DFT results

RuRhCo2 in Cmmm, +1.6% biaxial strain in the (001) plane, other dimensions held by PBEsol -> density of states within about 0.2 eV of the Fermi level 1.403 states/eV per atom, mean Fermi velocity 3.462 10⁵ m/s, spin polarisation near the Fermi level -4.50 %, largest spin moment on one atom 0.975 μB, energy relative to the unstrained cell 11.60 meV/atom, mean in-plane stress, positive in tension 9.612 GPa
Li2CoOF3 in C2/m by PBE+U -> lattice constant a 10.33 Å, lattice constant b 5.821 Å, lattice constant c 5.834 Å, β of the conventional cell 123.6 °